Calculated properties

otherwise clean Si(001)-2×1 with one As atom substituted at the nearest equivalent top-layer site that is not bonded to the site, reaction H* + H* → H2(g) (recombinative desorption) at neighbouring atoms of two dimers in one row (Si-H and Si-H), surface supercell of 2.36 nm² by HSE06-D3(BJ)//r2SCAN+rVV10 (remark: not checked against measurements; a bare dimer is flat rather than buckled in some state) → ΔE_rxn (separated products) 1.95 eV, reaction energy to the adsorbed products, before desorption 2.10 eV
amorphous HfO2 with 6.7×10¹⁴ OH/cm², reaction HfCl4 → HfCl3* + Cl* at a full inhibitor layer of 2,2,6,6-tetramethyl-3,5-heptanedione (enol) (bound by Hthd + OH* → C11H19O2* + H2O; 1.7 per nm²), supercell area of 1.19 nm² by rev-vdW-DF2//r2SCAN+rVV10 (remark: not checked against measurements; in the adsorbed product the ligand only bridges to the surface; one patch of a glass that a learned potential made) → final-state energy with products adsorbed, relative to reactants at infinite separation -0.54 eV
a-SiCN:H with 39 at.% H (modeled as Si36N22C28H54), reaction Si-C + H2 → Si-H + H-C of one molecule with one Si-C bond, mean of representative bonds, n = 3 by r2SCAN on r2SCAN+rVV10 geometries (remark: the same calculation in r2SCAN+rVV10 missed its lab check on reaction energies; the glass is a bond-switching model) → reaction energy relative to the gas-phase molecule and the pristine glass (negative = exothermic) 1.59 eV
bare C54-TiSi2(001), reaction HfCl4 → HfCl3* + Cl* at a full inhibitor layer of ethanol (bound by EtOH → C2H5O* + H*; 5.1 per nm²), 1.57 nm² cell by rev-vdW-DF2//r2SCAN+rVV10 (remark: not checked against measurements; other bonds change too; the inhibitors move aside, over an unknown barrier; the slab has a lower form) → final-state energy with products adsorbed, relative to reactants at infinite separation 0.25 eV
wurtzite CoO(0001) with 5.7 bridging OH per nm² (a model of cobalt's native oxide), reaction HfCl4 → HfCl4* (between the inhibitors) at a full inhibitor layer of aniline (bound by aniline + OH* → C6H6N* + H2O; 3.6 per nm²), 1.40 nm² cell by HSE06-D3(BJ)//r2SCAN+rVV10 (remark: not checked against measurements) → final-state energy with products adsorbed, relative to reactants at infinite separation -2.67 eV
clean platinum (111) surface, reaction HfCp2Me2 → C12H15Hf* + H* (by C-H scission; HfCp2Me2 = bis(cyclopentadienyl)dimethylhafnium), supercell area of 1.07 nm² by rev-vdW-DF2//r2SCAN+rVV10 (remark: not checked against measurements; its electronic state is in doubt) → final-state energy with products adsorbed, relative to reactants at infinite separation -2.04 eV
reaction step from Al(CH3)3* and RhF6* to Al(CH3)3F* and RhF5* on the Rh(111) facet by optB88-vdW//rev-vdW-DF2 (remark: this method puts whole depositions too far uphill; a bond is so stretched that an adsorbate may be little more than its pieces; a pose with a barely broken bond is lower) → energy of reaction with all species adsorbed separately -1.46 eV
TaN(10-11) surface reaction CH2CCH* → CHCCH* + H* (ε phase, N-terminated slab) by optB88-vdW//rev-vdW-DF2 (remark: not checked against measurements) → energy of reaction with all species adsorbed separately 0.27 eV
the reaction Ta(CO)* → Ta* + CO* on Si-terminated TaSi2(10-12) by rev-vdW-DF2 (remark: this method puts whole depositions too far uphill; the surface itself rearranges) → energy of reaction with all species adsorbed separately 0.96 eV
unpassivated RuAl(110) surface, etch step HBr(g) → Br (on 2 Ru) + H (on 2 Ru) (HBr breaking its H-Br bond), cell area 1.00 nm² by RPBE//r2SCAN+rVV10 (remark: not checked against measurements; a state may be no true minimum; its electronic state is in doubt; r2SCAN+rVV10's magnetism here may be an artefact) → ΔE from the separated reactants to the product -1.84 eV
the reaction chd* → cyclo[CH2CHCHCHCHCH]* + H* on Al-terminated Al3Ti(110), chd: 1,3-cyclohexadiene by r2SCAN+rVV10//rev-vdW-DF2 (remark: not checked against measurements) → energy of reaction with all species adsorbed separately 0.10 eV
H-terminated Si(001)-(2×1) with nonrebonded SB steps, reaction H* + H* → H2(g) (recombinative desorption) at two neighbouring atoms of a step's edge (Si-H and Ge-H), surface supercell of 4.73 nm² by RPBE//r2SCAN+rVV10 (remark: not checked against measurements; a state with two lone dangling bonds may have a lower, spin-polarized form) → reaction energy to the adsorbed products, before desorption 1.90 eV
conversion of adsorbed Ir(CH2CHCH2)3 and adsorbed hydrogen into adsorbed Ir(CH2CHCH2)2 and adsorbed CH3CHCH2 on Ir(211) by r2SCAN+rVV10//rev-vdW-DF2 (remark: this method puts whole depositions too far uphill) → energy of reaction with all species adsorbed separately -0.51 eV
the reaction SiH3CH3* → CH3* + SiH3* on Si/Ti-terminated Ti5Si3(0001) by r2SCAN+rVV10//rev-vdW-DF2 (remark: not checked against measurements; run without spin, with rev-vdW-DF2's change with spin added; the program warned about an electronic state) → energy of reaction with all species adsorbed separately -0.60 eV
dissociation of Ru(acac)(CO)* into Ru(CO)* and acac* on the Ru(10-11) surface, acac: acetylacetonate by optB88-vdW//rev-vdW-DF2 (remark: this method puts whole depositions too far uphill) → energy of reaction with all species adsorbed separately -0.08 eV
Al–I bond scission in Al(Me-amd)I2* yielding Al(Me-amd)I* + I* on the Al/Ni termination of NiAl(110), Me-amd: N,N'-dimethylacetamidinate by optB88-vdW//rev-vdW-DF2 (remark: this method puts whole depositions too far uphill) → energy of reaction with all species adsorbed separately -0.27 eV
bare tetragonal W2N(001), of the β-Mo2N type, reaction aniline → NHPh* + H* (by N-H scission, on the surface's metal atoms), 1.46 nm² cell by RPBE//r2SCAN+rVV10 (remark: not checked against measurements; its electronic state is in doubt; the slab has a lower form) → final-state energy with products adsorbed, relative to reactants at infinite separation -1.39 eV
ScHBr2* dissociation to ScBr2* + H* on the Al3Sc(111) surface exposing both Al and Sc by RPBE//rev-vdW-DF2 (remark: this method puts whole depositions too far uphill) → energy of reaction with all species adsorbed separately -0.14 eV
CHCHCCHCHC(a) → CCHCHC(a) + C2H2(a) on the tungsten (110) surface by rev-vdW-DF2 (remark: not checked against measurements) → energy of reaction with all species adsorbed separately -1.15 eV
the reaction SiH2F* → SiH2* + F* on Mo(110) by RPBE//rev-vdW-DF2 (remark: not checked against measurements) → energy of reaction with all species adsorbed separately 0.28 eV
methylated amorphous SiO2 with 2.8 Si-CH3/nm² and 1.4 OH/nm² (model of SiOCH), reaction O-H* + TiBr4 → O-TiBr3* + HBr, supercell area of 1.45 nm² by r2SCAN+rVV10 (remark: not checked against measurements; one patch of a glass that a learned potential made; the slab may have a lower form) → final-state energy with products adsorbed, relative to reactants at infinite separation -0.50 eV, net reaction energy with reactants and products at infinite separation -0.19 eV, net reaction energy with reactants and products at infinite separation and the surface annealed -0.29 eV, product desorption energy 0.31 eV
amorphous Si3N4 with surface densities of 4.3 NH2 and 4.3 NH per nm², reaction [C2H2N3]* + MoCl5 → Cl* + [C2H2N3]MoCl4 at a full inhibitor layer of 1,2,4-triazole (bound by triazole + NH2* → C2H2N3* + NH3; 3.4 per nm²), supercell area of 1.16 nm² by rev-vdW-DF2//r2SCAN+rVV10 (remark: not checked against measurements; its edge-sharing tetrahedra may be unusually reactive; one patch of a glass that a learned potential made; the slab has a lower form) → final-state energy with products adsorbed, relative to reactants at infinite separation -0.46 eV, net reaction energy with reactants and products at infinite separation 0.25 eV
surface decomposition of SiClI* to SiI* + Cl* on the Si termination of tetragonal-phase WSi2(112) by optB88-vdW//rev-vdW-DF2 (remark: not checked against measurements) → energy of reaction with all species adsorbed separately -0.31 eV
surface step CH2NH2(ads) → CH2NH(ads) + H(ads) on CsCl-structured RuSi(110) with mixed Ru/Si termination by optB88-vdW//rev-vdW-DF2 (remark: not checked against measurements) → energy of reaction with all species adsorbed separately 0.30 eV
clean (100) surface of copper, etch step HBr(g) → Br (on 4 Cu) + H (on 2 Cu) (HBr breaking its H-Br bond), cell area 1.01 nm² by r2SCAN+rVV10 (remark: not checked against measurements) → ΔE from the separated reactants to the product -2.15 eV
reaction Al(C2H5)(dmap)* → Al(dmap)* + C2H5* on Al-terminated θ-CuAl2(001), dmap: 1-dimethylamino-2-propoxide by optB88-vdW//rev-vdW-DF2 (remark: this method puts whole depositions too far uphill) → energy of reaction with all species adsorbed separately 0.28 eV
otherwise H-covered Si(001) with a (2×1) reconstruction, reaction AsH2* + H* → AsH* + H2(g) (elimination from an adsorbed fragment; the group's H leaves with the other site's H) at neighbouring atoms of two dimers in one row (Si-AsH2 and Si-H), surface supercell of 2.36 nm² by r2SCAN+rVV10 (remark: not checked against measurements; the path's product lies well above the lowest) → reaction energy to the adsorbed products, before desorption 2.02 eV
CH3I* dissociation to CH3* + I* on the TiN(100) surface exposing both N and Ti by rev-vdW-DF2 (remark: not checked against measurements) → energy of reaction with all species adsorbed separately -1.34 eV
a-SiO2 (1 OH per 6 Si, Si36O75H6 supercell), reaction Si-OH + H2O → Si-OH + H2O of one molecule with one Si-OH bond, cleavage of one 1.62 Å bond chosen for a low-lying transition state, between an attacked Si bonded to 4 O and a leaving O bonded to 1 H and 1 Si with a bond angle of 114° by r2SCAN on r2SCAN+rVV10 geometries (remark: the same calculation in r2SCAN+rVV10 missed its lab check on reaction energies; the glass is a bond-switching model; an exchange, so it measures only a rearrangement of the glass) → final-state energy relative to the free reactant molecule and pristine glass (by-product in the gas phase, negative if exoergic) -0.06 eV
the reaction B2* → 2 B* on Al-terminated γ-TiAl(110) by optB88-vdW//rev-vdW-DF2 (remark: not checked against measurements) → energy of reaction with all species adsorbed separately 0.87 eV
Co(CH2CHCH2)(ads) → Co(ads) + CH2CHCH2(ads) on CoSi(100) with mixed Co/Si termination by RPBE//rev-vdW-DF2 (remark: this method puts whole depositions too far uphill) → energy of reaction with all species adsorbed separately 0.51 eV
CH2CNC(a) → CH2C(a) + CN(a) on the cobalt (0001) surface by RPBE//rev-vdW-DF2 (remark: not checked against measurements) → energy of reaction with all species adsorbed separately -0.83 eV